First-principles data

Crystal, Symmetry, Case, Theory, Remark, Result
SnPd3Mg2, P-3m1, "(10-10) facet, 11.7-Å-thick slab", r2SCAN, -, workfunction 3.7 eV
CdSnAsSb, R3m, "(11-20) surface, 6.7 Å film", PET-OMat-S (machine-learned potential), -, surface energy γ 0.4 J m⁻²
Cu6NiPt5, Immm, "neutral platinum vacancy (VPt) (site 3 of 3), vs. pure elements, 36 atoms/cell", r2SCAN, -, E_form 1.6 eV
CdMgZn2S3Se, Pm, -, TASK, doubtful, hole effective mass (harmonic mean over directions) 0.662 mₑ
Mo2VTiO6, R3, "hafnium on the titanium site (Hf_Ti), substituted fraction x = 1/4", r2SCAN+rVV10, "doubtful: the cells may differ in a second way, such as a distortion that only some of them made, so their differences needn't come from the stated change", electronic DOS in a window of about ±0.4 eV centered on the Fermi energy 0.154 states/eV per atom; degree of spin polarisation around E_F 10.71 %
ZrSc3, P63/mmc, "(0001) facet, 10.1-Å-thick slab", r2SCAN, -, ⟨d_NN⟩ 3.067 Å; vertical distance between the film's topmost and bottommost nuclei 7.585 Å; shortest interatomic distance 3.054 Å
LuLi3Br6, C2, "neutral lutetium vacancy (VLu), 50-atom simulation cell", rev-vdW-DF2, -, theoretical widest gap in the density of states around E_F 3.401 eV; theoretical gap between the highest occupied and lowest unoccupied levels 0.000 eV
Cd2ZnBe3Se3Te3, P31m, -, LDA, -, hole effective mass (harmonic mean over directions) 0.303 mₑ